First-principles data

blythite (Mn5O12Si3) by DFT (PBE) → theoretical band gap 0.7 eV
Li2O [Fm-3m] by B3LYP → theoretical band gap 7.2 eV; vs expt.: band gap = 8.0 eV (single crystal)